First-principles data

formula; symmetry; method; result; expt.
KHoO₂; R3̄m; r²SCAN+rVV10; "D_calc 6.29 g/cm³; formation energy ΔEcp relative to the most competing phases -164 meV atom⁻¹"; density 6.15 g/cm³ (α-NaFeO2 type, X-ray density)
DyZn; Pm-3m; DFT (r2SCAN); "D_calc 8.50 g/cm³; formation energy ΔEcp relative to the most competing phases -23 meV atom⁻¹; DOS(EF) 1.06 per eV per atom"; -
Pd13Te2; P-1; DFT (r2SCAN); "D_calc 11.44 g/cm³; formation energy ΔEcp relative to the most competing phases 19 meV atom⁻¹; E_coh per atom 4.00 eV/atom; DOS(EF) 0.66 per eV per atom"; -
rucklidgeite (PbBi2Te4); R-3m; rev-vdW-DF2; "D_calc 7.78 g/cm³; formation energy ΔEcp relative to the most competing phases -3 meV atom⁻¹"; density 7.93 g/cm³ (trigonal, X-ray density)
Sc₂InS₄; Fd3̄m; DFT (r2SCAN); "D_calc 3.49 g/cm³; formation energy ΔEcp relative to the most competing phases 59 meV atom⁻¹; E_coh per atom 4.89 eV/atom; DOS(EF) 0.43 per eV per atom"; -
La₇Ni₃; P6₃mc; DFT-PBEsol; "D_calc 7.12 g/cm³; formation energy ΔEcp relative to the most competing phases -12 meV atom⁻¹; DOS(EF) 1.04 per eV per atom"; -
Zn₂GeS₄; I4̄; DFT (r2SCAN); "D_calc 3.80 g/cm³; formation energy ΔEcp relative to the most competing phases 19 meV atom⁻¹; E_coh per atom 3.36 eV/atom"; -
SrNb2O4; Pbcm; r²SCAN+rVV10; "D_calc 6.02 g/cm³; formation energy ΔEcp relative to the most competing phases -23 meV atom⁻¹; E_coh per atom 6.78 eV/atom"; -
ZnGa₂; Fddd; r²SCAN+rVV10; "D_calc 6.83 g/cm³; formation energy ΔEcp relative to the most competing phases 86 meV atom⁻¹; E_coh per atom 2.50 eV/atom; DOS(EF) 0.30 per eV per atom"; -
Y3In4; R-3; DFT (r2SCAN); "D_calc 6.58 g/cm³; formation energy ΔEcp relative to the most competing phases 37 meV atom⁻¹; E_coh per atom 3.72 eV/atom; DOS(EF) 0.67 per eV per atom"; -
švenekite (calcium dihydrogen arsenate); -; r²SCAN+rVV10; "D_calc 3.37 g/cm³; formation energy ΔEcp relative to the most competing phases 30 meV atom⁻¹; E_coh per atom 4.29 eV/atom"; -
ScNi₂Ge; Pnma; DFT (r2SCAN); "D_calc 6.86 g/cm³; formation energy ΔEcp relative to the most competing phases 41 meV atom⁻¹; E_coh per atom 4.91 eV/atom; DOS(EF) 0.39 per eV per atom"; -
Ir₂In₃; P3̄m1; DFT (r2SCAN); "D_calc 12.46 g/cm³; formation energy ΔEcp relative to the most competing phases 24 meV atom⁻¹; E_coh per atom 4.52 eV/atom; DOS(EF) 0.61 per eV per atom"; -
MnNi₄; I4/m; DFT (r2SCAN); "D_calc 8.67 g/cm³; formation energy ΔEcp relative to the most competing phases 53 meV atom⁻¹; E_coh per atom 4.46 eV/atom; DOS(EF) 0.72 per eV per atom"; -
orthorhombic Ag2SO4; Fddd; DFT (r2SCAN); "D_calc 5.40 g/cm³; formation energy ΔEcp relative to the most competing phases -38 meV atom⁻¹; E_coh per atom 3.85 eV/atom"; density 5.45 g/cm³ (orthorhombic, 302.4 K)
TbSnTe; P4/nmm; DFT (r2SCAN); "D_calc 7.93 g/cm³; formation energy ΔEcp relative to the most competing phases 37 meV atom⁻¹; DOS(EF) 0.49 per eV per atom"; -
Y2Ni5Zn12; R-3m; DFT (r2SCAN); "D_calc 7.64 g/cm³; formation energy ΔEcp relative to the most competing phases 34 meV atom⁻¹; E_coh per atom 2.90 eV/atom; DOS(EF) 0.51 per eV per atom"; -
AgTa2Te4; Pm; r²SCAN+rVV10; "D_calc 9.06 g/cm³; formation energy ΔEcp relative to the most competing phases 24 meV atom⁻¹; E_coh per atom 4.61 eV/atom; DOS(EF) 0.39 per eV per atom"; -
BaAu₃Bi₃; Pmmn; DFT (r2SCAN); "D_calc 11.43 g/cm³; formation energy ΔEcp relative to the most competing phases 45 meV atom⁻¹; E_coh per atom 3.09 eV/atom; DOS(EF) 0.35 per eV per atom"; -
Sc11Mg9Rh4; Cmmm; DFT (r2SCAN); "D_calc 3.68 g/cm³; formation energy ΔEcp relative to the most competing phases 8 meV atom⁻¹; E_coh per atom 3.77 eV/atom; DOS(EF) 0.79 per eV per atom"; -
InAl₂P₃; Cc; DFT (r2SCAN); "D_calc 3.28 g/cm³; formation energy ΔEcp relative to the most competing phases 3 meV atom⁻¹; E_coh per atom 3.91 eV/atom"; -
Sr4GaSi3; Pmm2; r²SCAN+rVV10; "D_calc 3.71 g/cm³; formation energy ΔEcp relative to the most competing phases 4 meV atom⁻¹; E_coh per atom 3.72 eV/atom; DOS(EF) 0.25 per eV per atom"; -
Ca5Ga6O14; Cmc21; DFT (r2SCAN); "D_calc 4.13 g/cm³; formation energy ΔEcp relative to the most competing phases 2 meV atom⁻¹; E_coh per atom 5.28 eV/atom"; -
YTi₂O₅; Pmn2₁; r²SCAN+U; "D_calc 4.30 g/cm³; formation energy ΔEcp relative to the most competing phases 71 meV atom⁻¹"; -
ZrRh₃B; Pm3̄m; DFT (r2SCAN); "D_calc 9.82 g/cm³; formation energy ΔEcp relative to the most competing phases 36 meV atom⁻¹; E_coh per atom 6.44 eV/atom; DOS(EF) 0.02 per eV per atom"; -
AgCd₂InS₄; Pmn2₁; DFT (r2SCAN); "D_calc 4.77 g/cm³; formation energy ΔEcp relative to the most competing phases 1 meV atom⁻¹; E_coh per atom 3.10 eV/atom"; -
Cu3Co3Te2O12; R-3; r²SCAN+U; "D_calc 6.14 g/cm³; formation energy ΔEcp relative to the most competing phases -6 meV atom⁻¹"; -
Y₄GeTe₃; R3̄m; DFT (r2SCAN); "D_calc 5.89 g/cm³; formation energy ΔEcp relative to the most competing phases 43 meV atom⁻¹; E_coh per atom 4.88 eV/atom; DOS(EF) 0.36 per eV per atom"; -
Tb₅S₇; C2/m; r²SCAN+rVV10; "D_calc 6.18 g/cm³; formation energy ΔEcp relative to the most competing phases 5 meV atom⁻¹; DOS(EF) 0.11 per eV per atom"; -
U2Fe3Si; P63/mmc; DFT (r2SCAN); "D_calc 12.42 g/cm³; formation energy ΔEcp relative to the most competing phases -16 meV atom⁻¹; E_coh per atom 5.15 eV/atom; DOS(EF) 1.11 per eV per atom"; -
Ca2Al2S5; P-3m1; r²SCAN+rVV10; "D_calc 2.43 g/cm³; formation energy ΔEcp relative to the most competing phases 105 meV atom⁻¹; E_coh per atom 4.76 eV/atom"; -
MgCd₃Te₄; P4̄3m; r²SCAN+rVV10; "D_calc 5.28 g/cm³; formation energy ΔEcp relative to the most competing phases 2 meV atom⁻¹; E_coh per atom 2.62 eV/atom"; -